Calculated properties

Task: estimate the PET-OMat-S (machine-learned potential) result for LuAgS2 (space group I41/amd, #141) (biaxially strained by +1.6% in the (100) plane, cell otherwise fixed) (remark: without LO-TO splitting).
Answer: top optical phonon 286 cm⁻¹